At the r²SCAN level, Ti₄B₂N (No. 166) shows a formation energy of -1.06 eV/atom.
At the r²SCAN level, Mg2ZrO3 (P21/m) shows a formation energy of -2.90 eV/atom.
At the r2SCAN+U level, CuFeRu₂O₆ (No. 12) shows a formation energy of -1.25 eV/atom.
According to r²SCAN, Pt₄Si (No. 68) has a formation energy of -0.34 eV/atom.
According to r²SCAN, In₂Ta₂O₅ (No. 38) has a formation energy of -2.37 eV/atom.
At the r²SCAN level, Sr2Fe3PoO6 (P42/mmc) shows a formation energy of -2.03 eV/atom.
According to r²SCAN, CrGe₂ (No. 180) (treated as non-magnetic) has a formation energy of 0.25 eV/atom.
At the r²SCAN level, Cr₂ZnGe (No. 4) (treated as non-magnetic) shows a formation energy of 0.30 eV/atom.